Computed values

La2Lu3Pd2Ag2 (I4mm); r2SCAN meta-GGA (remark: the magnetic order is undecided); largest atomic moment 0.24 μB; magnetisation 0.00 T; size of the spin polarisation at Fermi level 0.0 %